Calculations on hexagonal Na$_{3}$Ca$_{3}$GaP$_{4}$ (No. 186) with r2SCAN yield an EFG tensor eigenvalue V$_{zz}$ for Na of 1.26 ×10²¹ V/m², an EFG asymmetry (Na) of 1, a magnitude of e²qQ/h at the Na site of 3.16 MHz, a highest zero-field quadrupole resonance frequency of the Na nuclei of 1.82 MHz, an EFG tensor eigenvalue V$_{zz}$ for Ca of -1.07 ×10²¹ V/m² and an EFG asymmetry (Ca) of 0.90.

Calculations on monoclinic Nb$_{2}$Rh$_{4}$Zn$_{3}$ (No. 12) with r2SCAN (remark: metallic, and in good metals electrons carry most of the heat) yield a ratio of bulk to shear moduli (K/G) of 3.05, a longitudinal sound velocity of 5.37 km/s, a transverse sound velocity of 2.57 km/s, a mean acoustic wave velocity of 2.89 km/s, a Debye characteristic temperature of 353 K and a minimum phonon thermal conductivity of 0.98 W/m·K.

Calculations on tetragonal SrIn$_{3}$Al (No. 107) with r2SCAN yield an imaginary part of the interband dielectric function at 0.5 eV of 50, an imaginary part of the interband dielectric function at 0.75 eV of 20, an imaginary part of the interband dielectric function at 1 eV of 16, an imaginary part of the interband dielectric function at 1.25 eV of 24, an imaginary part of the interband dielectric function at 1.5 eV of 32 and an imaginary part of the interband dielectric function at 2 eV of 28.

Calculations on rhombohedral Sc$_{3}$Pd$_{4}$Cu (No. 166) with r2SCAN yield an imaginary part of the interband dielectric function at 3 eV of 8.5 and an imaginary part of the interband dielectric function at 5 eV of 11.

Calculations on monoclinic MgNi$_{2}$O$_{4}$ (No. 8) with r2SCAN+U yield an electron effective mass for density of states calculations of 1.1 m_e, an effective density of states for electrons at room temperature of 2.7e+19 cm^-3, an energy difference from the first conduction band to the next with the same spin of 0.18 eV, an energy of the opposite-spin conduction band minimum above the CBM of 0.31 eV, a m$_{h}$ of 2.9 m_e and a valence band DOS mass of 1.8 m_e.

With r2SCAN, we obtain for NdAu2In (Fm-3m) a N(E$_{F}$) with SOC of 0.38 per eV per atom.

With HSE06, we obtain for rhombohedral CeIn$_{2}$GaI$_{6}$ (No. 146) a calculated band gap of 3.00 eV.

Calculations on rhombohedral Sc$_{2}$InP (No. 166) with r2SCAN yield an optical reflectivity R at 450 nm of 46 %, an optical reflectivity R at 550 nm of 46 %, an optical reflectivity R at 633 nm of 45 % and an optical reflectivity R at 650 nm of 45 %.

Calculations on trigonal Sr$_{3}$ZnGe$_{2}$O$_{8}$ (No. 164) with r2SCAN yield an energy above the convex hull of 59 meV per atom, a cohesive energy of 5.12 eV per atom and a volumetric mass density of 5.25 g/cc.

With r2SCAN, we obtain for Ca2Ag3Al4Sn (P-4m2) an average QTAIM atomic volume of Ca of 15.0 Å³, an average QTAIM atomic volume of Ag of 30.5 Å³, an average QTAIM atomic volume of Al of 15.1 Å³ and an average QTAIM atomic volume of Sn of 31.6 Å³.

Calculations on tetragonal Sc$_{3}$Ir$_{5}$Si$_{2}$ (No. 127) with r2SCAN yield a ρλ product along the least favorable axis of 120 ×10⁻¹⁶ Ω m².

Calculations on C12H12NaO12Sm (C2221) with r2SCAN+rVV10 yield an in-plane m$_{e}$* of 2.3 m_e, an electron effective mass for density of states calculations of 3.1 m_e, an effective density of states for electrons at room temperature of 1.4e+20 cm^-3, an energy distance from the lowest conduction band to the next of 0.54 eV, a m$_{h}$ of 3.1 m_e and an in-plane hole effective mass of 2.1 m_e.